Within HSE, BaPdSi3 (I4mm) (remark: doubtful: it includes the strain energy of another functional's geometry) is found to have a formation energy of -0.53 eV atom⁻¹.
The point defect Ag(Cd) in CdZn2Se3 (I-4m2, no. 119) (1-in-5 replacement) was studied in r2SCAN+D3(BJ)-ATM (remark: doubtful: the moment doesn't fit the electron count, so bands are partly filled on this k-mesh), where its total spin moment ms of the cell equals 0.852 μB and its maximum site-projected spin moment equals 0.114 μB.
The neutral point defect Si(Mg) in MgRh2Si (Fm-3m, no. 225) (32-atom host supercell) was studied in HISS, where its DOS near EF (about ±0.4 eV) equals 0.369 states/eV per atom.
A neutral Cr-on-Ti antisite in Ti2Cr2CN3 (R-3m) (32-atom cell, from the pure elements) was studied in GGA-PBEsol, where its ΔEf equals 2.56 eV.
Within GGA-PBEsol, the (110) surface of TaIrSi (Pnma) (8.1 Å film) is found to have a calculated energy band gap of 0.00 eV.
The (11-20) facet of Sc4Zn3Al (R-3m, no. 166) (4.7 Å thin film) was studied in PET-OMAD-S (machine-learned potential), where its E_surf equals 1.36 J m⁻².
Within SevenNet-l3i5 (machine-learned potential), SrAu2SnS4 (I222, no. 23) (remark: without LO-TO splitting) is found to have a highest optical phonon frequency at Γ of 319 1/cm.
Rh4CoNi5 (C2/m) was studied in GGA-PBEsol, where its formation energy equals 0.05 eV atom⁻¹.
Within GGA-PBEsol, HfSn3S8 (R-3m) is found to have a highest Gamma-point phonon wavenumber of the calculated cell of 329.7 1/cm and a mixing enthalpy with respect to Fd-3m SnS2 and Fd-3m HfS2 of 49.85 meV atom⁻¹.
Within r²SCAN, the point defect Rb(Ba) (6-fold site) in gurimite (barium orthovanadate) (1-in-6 replacement) is found to have a total spin moment ms of the cell of 1 μB and a maximum site-projected spin moment of 0.275 μB.
Within PET-OMat-S (machine-learned potential), Nb5TiC6 (C2/m, no. 12) is found to have a V/N of 11.2 A^3/atom.
The neutral point defect v(Al) in Fe3Al2Si (P63/mmc, no. 194) (36-atom host supercell) was studied in GGA-PBEsol, where its DOS near EF (about ±0.4 eV) equals 0.710 states/eV per atom, its spin polarisation of the electronic states near the Fermi level equals -28.13 %, its total spin moment ms of the cell equals 26.32 μB and its maximum site-projected spin moment equals 1.586 μB.